DFT results

r2SCAN+rVV10 predicts that lutetium tritelluride [Cmcm, No. 63] (remark: with spin-orbit coupling) has an energy relative to competing phases of 34 meV/atom.

r2SCAN+rVV10 predicts that CoSbS [P213] has an energy relative to competing phases of 17 meV/atom.

r2SCAN+rVV10 predicts that gold scandium oxide (AuScO2) [P6_3/mmc, No. 194] (remark: with spin-orbit coupling) has an energy relative to competing phases of 43 meV/atom.

r2SCAN+rVV10 predicts that cadmium tin arsenide (CdSn2As2) [R-3m, No. 166] (remark: with spin-orbit coupling) has an energy relative to competing phases of 43 meV/atom.

r2SCAN predicts that nickel palladium telluride (NiPdTe) [Pnma, No. 62] (remark: with spin-orbit coupling) has an energy relative to competing phases of 31 meV/atom.

r2SCAN+rVV10 predicts that LaPt3As [P4/nmm] (remark: with spin-orbit coupling) has an energy relative to competing phases of 41 meV/atom.

r2SCAN+rVV10 predicts that the Sc-Os-Sn compound Sc2OsSn [P4/mmm, No. 123] (remark: with spin-orbit coupling) has an energy relative to competing phases of 60 meV/atom.

r2SCAN predicts that magnesium iridium oxide (Mg3IrO6) [R-3, No. 148] (remark: with spin-orbit coupling) has an energy relative to competing phases of 32 meV/atom.

r2SCAN+rVV10 gives ZnIn2SnO6 [R3] an energy relative to competing phases of 34 meV/atom.

r2SCAN+D4 gives Bi2CNb2 [R-3m, No. 166] (remark: with spin-orbit coupling) an energy relative to competing phases of 48 meV/atom.

r2SCAN gives nickel hafnium silicide (Ni2HfSi) [P6_3/mmc, No. 194] (remark: with spin-orbit coupling) an energy relative to competing phases of 41 meV/atom.

r2SCAN gives tantalum nitride (Ta4N5) [I4/m, No. 87] (remark: with spin-orbit coupling) an energy relative to competing phases of 51 meV/atom.

r2SCAN gives CaZnBi2 [P4/nmm] (remark: with spin-orbit coupling) an energy relative to competing phases of 62 meV/atom.

r2SCAN gives Pt5B2 [C2/c] (remark: with spin-orbit coupling) an energy relative to competing phases of 41 meV/atom.

r2SCAN+rVV10 gives rubidium gold selenide (RbAu3Se2) [P-3m1, No. 164] (remark: with spin-orbit coupling) an energy relative to competing phases of 49 meV/atom.

r2SCAN gives platinum iridium selenide (Pt15IrSe16) [Fmmm, No. 69] (remark: with spin-orbit coupling) an energy relative to competing phases of 67 meV/atom.

r2SCAN+rVV10 gives hafnium zirconium nitride (HfZr2N4) [Cmcm, No. 63] (remark: with spin-orbit coupling) an energy relative to competing phases of 61 meV/atom.